DFT results

## tetragonal Na₂AgPd₃Al₄ (#115)
r²SCAN results
electronic density of states near the Fermi level (within about 0.2 eV): 0.361 states/eV per atom

## trigonal In₃As₂Sb (#164), uniaxial [0001] strain of +2.4%
r²SCAN results
electronic density of states near the Fermi level (within about 0.2 eV): 0.445 states/eV per atom
ΔE vs. the undeformed cell: 3.065 meV atom⁻¹
uniaxial stress (+ tensile, − compressive): 1.711 GPa

## rhombohedral Mo₂ZnC (#160)
GGA-PBEsol results
electronic density of states near the Fermi level (within about 0.2 eV): 0.570 states/eV per atom
average Fermi velocity: 4.021 10⁵ m/s

## tetragonal NiCo₃ (#123)
LDA results
electronic density of states near the Fermi level (within about 0.2 eV): 1.466 states/eV per atom
spin polarization P close to the Fermi level: -78.01 %
maximum local spin moment: 1.683 Bohr magnetons